Computed values

- CoNiAgF6 (C2/c, monoclinic): r2SCAN+U hole eff. mass (21° from [101]) 2.1 m₀, hole eff. mass (13° from [10−1]) 11 m₀, hole eff. mass (b direction) 16 m₀